compound & space group & system & functional & remark & result \\
\hline
Ag4Co & Ibam & +0.75% uniaxial strain along [100] & DFT-r2SCAN & - & average volume per atom 16.6 Å3/atom \\
VWB4 & Pmma & - & DFT-PBEsol & - & bulk modulus 320 GPa \\
AgNi2Sn4 & R-3m & - & MS1 & doubtful & density of states within about 0.2 eV of the Fermi energy 0.329 states/eV per atom \\
Al$_3$Ag$_5$ & C2/m, #12 & - & HISS & - & average volume per atom 16.7 Å3/atom \\
PuGe3 & Pm-3m & - & DFT-r2SCAN & not the ground state & average volume per atom 19.2 Å3/atom \\
ZrNaPO$_5$ & C2/c, #15 & +3.6% biaxial strain in the (001) plane & DFT-r2SCAN & doubtful: two programs disagree under PBEsol & conduction-band effective mass 1.58 m_0 \\
ordered Mg$_{0.8}$Hg$_{0.2}$S$_{0.4}$Te$_{0.6}$ & Cm, #8 & - & MACE-MPA-0 (machine-learned potential) & - & formation enthalpy -0.89 eV/atom \\
Cu2ZnIn2Se5 & Cm & - & DFT-r2SCAN & - & formation enthalpy -0.60 eV/atom \\
CuAuS & Cmcm, #63 & - & DFT-PBEsol & - & average volume per atom 17.9 Å3/atom \\
CBr$_2$S$_4$ & Pna2$_1$, #33 & - & DFT-PBEsol & doubtful: it includes the strain energy of another functional's geometry & formation enthalpy 0.00 eV/atom \\
AlB$_4$N$_5$ & I-4m2, #119 & -1.5% biaxial strain in the (100) plane, other dimensions held & DFT-PBEsol & doubtful & harmonic average of the effective mass of holes over crystal directions 0.943 m_0 \\
ZnAg$_2$I$_4$ & Aem2, #39 & - & DFT-PBEsol & doubtful & harmonic average of the effective mass of holes over crystal directions 0.800 m_0 \\
Lu$_2$Sr$_3$O$_5$Te & P4/mmm, #123 & - & r²SCAN0 & - & calculated direct gap E$_g$,dir 4.289 eV \\
BaAg2ZnPb & Imm2 & - & DFT-HSE06 & - & density of states within about 0.2 eV of the Fermi energy 0.329 states/eV per atom \\
C$_2$I$_4$O$_2$Pt$_2$ & C2/c, #15 & at 4 GPa & r²SCAN+D3(BJ) & - & calculated direct gap E$_g$,dir 1.644 eV \\
Ir$_4$MnSc & F-43m, #216 & - & DFT-r2SCAN & not the ground state & density of states within about 0.2 eV of the Fermi energy 0.838 states/eV per atom; spin polarisation of the electronic states near the Fermi level -16.30 %; maximum spin magnetic moment on a single atom 4.274 μB \\
MnScGe & I4/mmm, #139 & - & DFT-PBEsol & - & density of states within about 0.2 eV of the Fermi energy 0.889 states/eV per atom; spin polarisation of the electronic states near the Fermi level -32.03 %; arithmetic mean of the Voigt and Reuss shear moduli 67.41 GPa; polycrystalline Young's modulus (Hill) 169.1 GPa; maximum spin magnetic moment on a single atom 1.887 μB; total-energy difference E − E_P-62m 30.85 meV per atom \\
SnPb$_4$STe$_4$ & I4/mmm, #139 & -2.4% uniaxial strain along [001] & DFT-PBEsol & doubtful: the gap is so narrow that the bands may be crossed or inverted & calculated direct gap E$_g$,dir 0.148 eV \\
A15 PtV$_3$ & Pm-3n, #223 & -3% uniaxial strain along [111], other dimensions held & DFT-r2SCAN & - & average nearest-neighbor distance 2.437 Å; minimum distance from Pt to its nearest neighbors 2.635 Å; first-shell Pt bond distance (max.) 2.665 Å \\
C$_{34}$H$_{24}$S$_2$ & C2/c, #15 & - & DFT (LDA) & doubtful: it includes the strain energy of another functional's geometry & formation enthalpy 0.04 eV/atom \\
SnZnS2 & P3m1 & - & PET-MAD-S 1.6+D3(BJ) (machine-learned potential) & - & formation enthalpy -0.66 eV/atom \\
PbZn$_2$Au & P4/mmm, #123 & - & PET-OMAD-S (machine-learned potential) & without LO-TO splitting & highest optical phonon frequency at Γ 151 cm-1 \\
hexagonal GeSb4Te7 & P-3m1 & +4.5% shear strain between [0001] and [1-100] & r²SCAN+rVV10 & - & calculated direct gap E$_g$,dir 0.335 eV \\
Mn4WIn3 & P4/mmm & - & PBEsol+DMFT & - & maximum long-time d-shell magnetic moment in the paramagnetic phase 3.168 μB; largest instantaneous d-electron local moment 3.385 μB \\